Q: What does r2SCAN+U give for Au2 Ni1 O4 Pd1 (C2/m, monoclinic)?
A: The g(E$_F$) is 0.064 per eV per atom.

Q: What does r2SCAN meta-GGA give for La2MgGaS5 (Cmc21)?
A: The first-neighbor distance r(Ga–S) is 2.27 Å, the first-neighbor distance r(Mg–S) is 2.51 Å and the first-neighbor distance r(La–S) is 2.92 Å.

Task: estimate the r2SCAN meta-GGA result for Sc4FeAu3 (P4/mmm).
Answer: optical dielectric constant (real part, 633 nm) -3.8 and dielectric loss factor ε″ at 633 nm wavelength 7.7

Task: estimate the r2SCAN meta-GGA result for O4 Ta1 Zr1 (P2$_1$/c, monoclinic).
Answer: B/G 2.80, v$_l$ 6.69 km s⁻¹, transverse sound velocity 3.29 km s⁻¹, average sound velocity 3.70 km s⁻¹, characteristic Debye temperature Θ 476 K and theoretical minimum κ$_L$ 1.4 W m-1 K-1

Q: What does r2SCAN meta-GGA give for Cu2 La5 Zn1 (I4/mcm, tetragonal)?
A: The formation energy is -0.1 eV per atom.

Q: What does r2SCAN+rVV10 give for C10H8CoN2O6V2 (P-1)?
A: The elastic stiffness constant C$_{24}$ is 5.2 GPa, the elastic stiffness constant C$_{25}$ is 2.7 GPa, the elastic stiffness constant C$_{26}$ is -6.1 GPa, the elastic stiffness constant C$_{34}$ is 4.7 GPa, the elastic stiffness constant C$_{35}$ is -40.8 GPa and the elastic stiffness constant C$_{36}$ is -0.9 GPa.

Task: estimate the r2SCAN+rVV10 result for Mg1 Rb2 Sb2 Tl1 (Ibam, orthorhombic).
Answer: mean Bader charge on rubidium atoms 0.74 e, mean Bader charge on magnesium atoms 1.50 e, mean Bader charge on thallium atoms 0.03 e and mean Bader charge on antimony atoms -1.50 e

Q: What does r2SCAN meta-GGA give for F5 Li1 Zn2 (Cmcm, orthorhombic)?
A: The E_above_hull is 39 meV atom⁻¹, the crystal binding energy relative to isolated atoms is 3.81 eV per atom and the crystal density is 3.99 g/cm³.

Task: estimate the r2SCAN meta-GGA result for Al3 Ba1 Si1 (I4mm, tetragonal).
Answer: bare plasma frequency ω$_{pl}$ 4.28 eV, v$_F$,rms 7.02 ×10⁵ m/s, ρ$_{0λ}$ product 20.6 ×10⁻¹⁶ Ω m², lowest plasma frequency ω$_p$ 2.65 eV, maximum plasma frequency 4.89 eV and figure of merit ρλ along the optimal transport axis 16.6 ×10⁻¹⁶ Ω m²

Q: What does r2SCAN meta-GGA give for Cr1 Rh9 Sc2 (P4/mmm, tetragonal)?
A: The mean Bader charge on scandium atoms is 1.60 e, the mean Bader charge on chromium atoms is 1.05 e and the mean Bader charge on rhodium atoms is -0.47 e.

Task: estimate the r2SCAN meta-GGA result for Al5 Ir1 Ti1 (P4/mmm, tetragonal).
Answer: calculated electronic band gap 0.0 eV

Q: What does r2SCAN meta-GGA give for Al1 Ir1 Ni1 Zr1 (F-43m, cubic)?
A: The elastic stiffness constant C$_{11}$ is 247 GPa, the elastic stiffness constant C$_{12}$ is 165 GPa and the elastic stiffness constant C$_{44}$ is 92.4 GPa.

Q: What does r2SCAN+rVV10 give for Ba8 Bi5 Te1 (I-4, tetragonal)?
A: The maximum ρλ over the transport axes is 67.9 ×10⁻¹⁶ Ω m².

Task: estimate the r2SCAN meta-GGA result for In2 N1 Ni6 (P4/mmm, tetragonal).
Answer: mean Bader charge on nickel atoms 0.04 e, mean Bader charge on indium atoms 0.50 e and mean Bader charge on nitrogen atoms -1.23 e

Task: estimate the r2SCAN+rVV10 result for beta-HgO$_2$.
Answer: V$_{zz}$(O) 26.7 ×10²¹ V/m², EFG asymmetry (O) 0.58, magnitude of the O quadrupole coupling constant 16.5 MHz and maximum oxygen nuclear quadrupole resonance (NQR) frequency 4.68 MHz

Task: estimate the r2SCAN meta-GGA result for Pd5 Sc1 Sn1 (P4/mmm, tetragonal) (remark: metallic, and in good metals electrons carry most of the heat).
Answer: B/G 2.62, v$_l$ 4.78 km s⁻¹, transverse sound velocity 2.40 km s⁻¹, average sound velocity 2.69 km s⁻¹, characteristic Debye temperature Θ 311 K and theoretical minimum κ$_L$ 0.80 W m-1 K-1